First-principles data

Formula  Symmetry  Case  Theory  Remark  Result
PtPdGeSi  P21/m  (010) surface, 5.4 Å film  GGA-PBEsol  -  mean nearest-neighbour distance 2.393 Å; slab thickness d between the centres of the outermost atoms 3.620 Å; min. internuclear distance 2.346 Å
ordered Sn0.75Ge0.25O2  No. 47  neutral tin vacancy (V_Sn) (site 1 of 3), 24-atom cell, from the pure elements  MACE-MPA-0 (machine-learned potential)  -  E_form 11.47 eV
orthorhombic PtSi  Pnma  Pd substituting for Pt, 1 in 16  r²SCAN  -  density of states N(E) averaged over approximately EF ± 0.4 eV 0.241 states/eV per atom
HfZr  P-6m2  -  WC  doubtful: it includes the strain energy of another functional's geometry  formation energy 0.00 eV atom⁻¹
TaNb4N5  Amm2  C substituting for N (site 3 of 5), 10% C  GGA-PBEsol  -  density of states N(E) averaged over approximately EF ± 0.4 eV 0.264 states/eV per atom
ordered InAs0.75P0.25  No. 215  -  GGA-PBEsol  -  atomic volume 27.5 Å³/atom
FeCo3S8  R-3  Se substituting for S (next to 3 Co and 1 S), 1 in 16  GGA-PBEsol  -  density of states N(E) averaged over approximately EF ± 0.4 eV 0.546 states/eV per atom; spin polarisation in the vicinity of the Fermi level 28.81 %; net spin magnetization integrated over the cell 4.691 Bohr magnetons; largest atomic spin magnetic moment 0.638 Bohr magnetons
ScZnAlO4  No. 160  -  rigid-ion Morse (force field)  -  elastic constant C44 77.99 GPa; ν_VRH 0.340; longitudinal wave speed cL in a polycrystal 8.143 km s⁻¹; transverse acoustic velocity vT in polycrystalline form 4.009 km s⁻¹; Debye temperature ΘD from the average sound velocity 609.0 K